Simulation summary

Crystal & Case & Method & Remark & Result \\
\hline
hydroxyl-terminated wurtzite ZnO(0001) with bridging OH at a surface density of 5.6 nm⁻² & surface O atom (bonded to H and Zn, and to Zn of the adsorbate; donating an H bond to O; 0.6 Å above the adsorbate-free surface's top heavy atom) beside intact adsorbed ZnEt2, at a coverage of 0.92/nm² & r2SCAN+rVV10 & the slab has an unscreened polarization field; at best metastable, as a reacted form is lower; a bond of the surface opens & r(O-H) 1.00 Å; r(O-Zn) 1.96 Å; bond length between surface O and adsorbate Zn 1.91 Å; H···acceptor distance of the hydrogen bond donated to O 1.71 Å \\
monoclinic ZrO$_2$(-111) hydroxylated to 4.5 bridged OH groups/nm² & O atom (in C9H17N2O3Zr; bonded to H and O; accepting an H bond from O, donating an H bond to O) of the adsorbed product of the step O-Zr(C5H5)(NMe2)2* + O3 → O-Zr(C5H5)(NMe2)(NMeCH2-OOOH)* (earlier: ZrCp(NMe2)3 binds at O-H and loses NMe2 as HNMe2), at a coverage of 0.75/nm² & r2SCAN ΔSCF on r2SCAN+rVV10 geometries & not checked against measurements; the product may have lower forms; less sure, as electrons probably drifted into a level that the hole pulls down & ΔBE(O 1s) vs. O bonded to O in O$_3$(g) -3.36 eV; screening contribution to the O 1s binding energy shift vs. O bonded to O in gaseous O$_3$ -2.22 eV \\
diamond cubic Si & pair made of a platinum substitutional and a selenium substitutional, charge +1, spin 1/2, about C1 symmetry, nucleus: Si with 1 Pt at 2.32 Å and 3 Si at 2.33 to 2.41 Å, 2.32 Å from the atom with the most spin & DD-PBE0 on HSE06 geometries & sensitive to the k-mesh; rough, as it's sensitive to the k-mesh; the isotropic part lacks core polarization & isotropic hyperfine interaction with the ²⁹Si nucleus -41.8 MHz; b(²⁹Si) (A∥ = a + 2b) -9.23 MHz \\
adsorbate-free β-phase Ga$_2$O$_3$(010) & ordered monolayer of the amine C8H19N (R-NH2 → RNH2*, R = octyl), 2.91 molecules/nm², 2 per cell & rev-vdW-DF2 & this kind of calculation missed its lab check; such changes were mostly too negative; includes a rearrangement of the surface & coating-induced vacuum level shift without band bending -1.65 eV \\